Compound, System, Method, Remark, Result
"hydrogenated amorphous silicon, with 10% H (modelled as H12Si108)", "reaction Si-H + H2O → Si-OH + H2 of one molecule with one Si-H bond, at one 1.49 Å bond picked as typical, with the attacked Si bonded to H at 1.49, H at 1.49, Si at 2.34 and Si at 2.36 Å, and the leaving H to 1 Si, at the transition state", r²SCAN+rVV10, a learned potential made the glass, partial-Hessian imaginary frequency (remaining host atoms fixed) 1234 cm^-1; Si–H distance (attacked atom to leaving atom) 1.73 angstrom; Si···O separation of the attacked centre and the guest molecule's O 1.83 angstrom; separation between the incoming molecule's O and the transferred H 1.15 angstrom; internuclear distance r between the leaving and transferred H atoms 1.14 angstrom
hydrogenated amorphous silicon carbonitride (SiCN:H) with 39% H (modelled as Si36N22C28H54), "reaction Si-H + HCl → Si-Cl + H2 of one molecule with one Si-H bond, at one 1.49 Å bond picked as typical, with the attacked Si bonded to 1 H, 2 N and 1 C, and the leaving H to 1 Si, at the transition state", r²SCAN+rVV10, the glass is a bond-switching model, partial-Hessian imaginary frequency (remaining host atoms fixed) 500 cm^-1; Si–H distance (attacked atom to leaving atom) 2.09 angstrom; Si···Cl separation of the attacked centre and the guest molecule's Cl 2.84 angstrom; separation between the incoming molecule's Cl and the transferred H 2.00 angstrom; internuclear distance r between the leaving and transferred H atoms 0.80 angstrom